{"formula": "RhAs", "sg": "#62", "xc": "r²SCAN", "plasma frequency along the a axis [eV]": 2.5, "b-axis plasma energy [eV]": 3.3, "c-axis plasma frequency [eV]": 3.6}
{"formula": "Ca2Pt2Cd", "sg": "#71", "xc": "PBEsol + spin-orbit coupling", "unscreened plasma energy ħω_pl [eV]": 4.6, "⟨v_F²⟩^(1/2) [×10⁶ m/s]": 0.65, "Allen–Dynes logarithmically averaged phonon energy [meV]": 11, "root-mean-square phonon energy ħω_2 weighted by electron–phonon coupling [meV]": 14, "electron-phonon coupling constant λ times mean square phonon energy [meV²]": 44, "phonon energy ħω where cumulative λ(ω) reaches λ/2 [meV]": 10}
{"formula": "B11 ZrAg", "xc": "r²SCAN", "plasma frequency along the a axis [eV]": 4.6, "c-axis plasma frequency [eV]": 4.2}
{"formula": "CaRhSn2", "sg": "Cmcm", "xc": "PBEsol + spin-orbit coupling", "plasma frequency along the a axis [eV]": 4.7, "b-axis plasma energy [eV]": 3.6, "c-axis plasma frequency [eV]": 3.7}
{"formula": "ScNi6P4", "sg": "#187", "xc": "r²SCAN", "unscreened plasma energy ħω_pl [eV]": 3.3, "⟨v_F²⟩^(1/2) [×10⁶ m/s]": 0.37, "Allen–Dynes logarithmically averaged phonon energy [meV]": 19, "root-mean-square phonon energy ħω_2 weighted by electron–phonon coupling [meV]": 24, "electron-phonon coupling constant λ times mean square phonon energy [meV²]": 190, "phonon energy ħω where cumulative λ(ω) reaches λ/2 [meV]": 19}
{"formula": "double perovskite Ba2ZnOsO6", "xc": "PBEsol", "ħω_p (majority spin) [eV]": 1.6, "N(EF) for majority spin [per eV per atom]": 0.48, "EPC constant λ (majority spin)": 0.55, "electron–phonon transport coupling constant λtr for majority-spin carriers": 0.58, "ωp for minority-spin electrons [eV]": 0.10, "density of states at the Fermi energy in the minority spin channel [per eV per atom]": 0.005}
{"formula": "ZrIrSi", "sg": "#62", "xc": "PBEsol + spin-orbit coupling", "unscreened plasma energy ħω_pl [eV]": 2.7, "⟨v_F²⟩^(1/2) [×10⁶ m/s]": 0.27, "Allen–Dynes logarithmically averaged phonon energy [meV]": 18, "root-mean-square phonon energy ħω_2 weighted by electron–phonon coupling [meV]": 23, "electron-phonon coupling constant λ times mean square phonon energy [meV²]": 280, "phonon energy ħω where cumulative λ(ω) reaches λ/2 [meV]": 15}
{"formula": "Hf4GaGe", "sg": "#97", "xc": "r²SCAN", "plasma frequency along the a axis [eV]": 3.1, "c-axis plasma frequency [eV]": 4.4}
{"formula": "Sr2PdPt2", "sg": "#71", "xc": "r²SCAN", "unscreened plasma energy ħω_pl [eV]": 3.3, "⟨v_F²⟩^(1/2) [×10⁶ m/s]": 0.48, "total DOS at the Fermi level (both spins) [per eV per atom]": 0.41, "electron-phonon coupling parameter λep": 0.33, "electron-phonon coupling parameter for transport": 0.26, "energy below which phonons contribute 50% of the transport coupling constant λtr [meV]": 10}
{"formula": "ZrRuSb", "sg": "#216", "xc": "r²SCAN", "unscreened plasma energy ħω_pl [eV]": 4.1, "⟨v_F²⟩^(1/2) [×10⁶ m/s]": 0.33, "total DOS at the Fermi level (both spins) [per eV per atom]": 1.25, "electron-phonon coupling parameter λep": 0.85, "electron-phonon coupling parameter for transport": 0.88, "energy below which phonons contribute 50% of the transport coupling constant λtr [meV]": 17}
{"formula": "Zr2Fe3Si", "sg": "#194", "xc": "PBEsol", "ħω_p (majority spin) [eV]": 2.5, "N(EF) for majority spin [per eV per atom]": 0.36, "EPC constant λ (majority spin)": 0.37, "electron–phonon transport coupling constant λtr for majority-spin carriers": 0.37, "ωp for minority-spin electrons [eV]": 2.0, "density of states at the Fermi energy in the minority spin channel [per eV per atom]": 0.26}
{"formula": "LaRuSi3", "sg": "#107", "xc": "r²SCAN", "plasma frequency along the a axis [eV]": 3.9, "c-axis plasma frequency [eV]": 5.0}
{"formula": "Zr3ZnN", "sg": "#63", "xc": "r²SCAN", "unscreened plasma energy ħω_pl [eV]": 3.3, "⟨v_F²⟩^(1/2) [×10⁶ m/s]": 0.32, "total DOS at the Fermi level (both spins) [per eV per atom]": 0.69, "electron-phonon coupling parameter λep": 0.52, "electron-phonon coupling parameter for transport": 0.56, "energy below which phonons contribute 50% of the transport coupling constant λtr [meV]": 18}
{"formula": "Ba2Bi", "sg": "#139", "xc": "PBEsol + spin-orbit coupling", "unscreened plasma energy ħω_pl [eV]": 1.8, "⟨v_F²⟩^(1/2) [×10⁶ m/s]": 0.29, "total DOS at the Fermi level (both spins) [per eV per atom]": 0.67, "electron-phonon coupling parameter λep": 0.52, "electron-phonon coupling parameter for transport": 0.61, "energy below which phonons contribute 50% of the transport coupling constant λtr [meV]": 4.9}
{"formula": "PrRhIn", "sg": "#189", "xc": "r²SCAN", "unscreened plasma energy ħω_pl [eV]": 3.4, "⟨v_F²⟩^(1/2) [×10⁶ m/s]": 0.37, "Allen–Dynes logarithmically averaged phonon energy [meV]": 9.6, "root-mean-square phonon energy ħω_2 weighted by electron–phonon coupling [meV]": 11, "electron-phonon coupling constant λ times mean square phonon energy [meV²]": 81, "phonon energy ħω where cumulative λ(ω) reaches λ/2 [meV]": 11}
{"formula": "BaPtSn3", "sg": "#107", "xc": "PBEsol + spin-orbit coupling", "plasma frequency along the a axis [eV]": 4.1, "c-axis plasma frequency [eV]": 3.5}